Simulation summary

[DFT (r2SCAN)] BaRh2Zn3 (P6/mmm, no. 191): density of states at the Fermi energy = 0.25 per eV per atom